Simulation summary

corundum (aluminum(III) oxide), ruthenium at an interstitial site, charge +3, spin 1/2, about C1 symmetry, nucleus: Al with 6 O at 1.80 to 2.12 Å, 3.49 Å from the atom with the most spin / DFT-HSE06 / aluminum-27 nuclear quadrupole coupling eQV_zz/h 3.07 MHz / asymmetry parameter of the electric-field-gradient (EFG) tensor 0.56 / spin-up minus spin-down electron count in the atom's Voronoi cell 0.003 electrons / N_s↑ − N_s↓ in the atom's PAW sphere 0.001 electrons / net p-electron spin within the atom's projector augmented-wave sphere 0.001 electrons / N_d↑ − N_d↓ in the atom's PAW sphere 0.001 electrons
atomically adsorbed iodine on the Si termination of tetragonal WSi2(112) after preadsorption of 14.5 Si atoms per nm², supercell area of 1.24 nm² / rev-vdW-DF2 (remark: the search may have missed a lower arrangement of the layer) / d(I_ads–Si_surf), shortest 2.53 Å
O vacancy near the interface of Hf0.5Zr0.5O2/SiO2 on Si(001), 0.6 Å into the amorphous SiO2 from interface 2, the first interface of SiO2 with Hf0.5Zr0.5O2, at a site bonded to 2 Si / DFT-r2SCAN (remark: one site in one model; one charge is only metastable; the carrier is trapped on other atoms nearby; not converged with the cell's size; the same calculation in HSE06 missed its lab check) / trap energy E_T − E_V for the +1/0 transition, referenced to the Si valence band -1.84 eV
two O atoms substituting for neighbouring Te atoms in the same atomic plane of free-standing monolayer 2H-MoTe2 / DFT-HSE06 (remark: the defect holds the carrier little better than the perfect sheet does; such values missed their lab check) / (2−/−) double acceptor level above the valence band 1.89 eV / (2−/−) double acceptor level below the conduction band -0.32 eV / defect level ε(-1/-2) with respect to the vacuum level -3.32 eV